Computed values

crystal	system	theory	remark	polar displacement of the metals along the armchair axis at s = 0.16 Å [Å]	polar displacement of the metals along the armchair axis at s = 0.3 Å [Å]	polar displacement of the metals along the armchair axis at s = 0.47 Å [Å]	polar displacement of the metals along the armchair axis at s = 0.63 Å [Å]	polar displacement of the metals along the armchair axis at s = 0.78 Å [Å]	polar displacement of the metals along the armchair axis at s = 0.96 Å [Å]
SnS-type Si2SeTe monolayer, SiSe side up and SiTe side down	uniform polarization reversal at fixed lattice, s is the path length over all atoms	r2SCAN+rVV10	not checked against measurements	0.39	0.28	0.14	0.01	-0.09	-0.22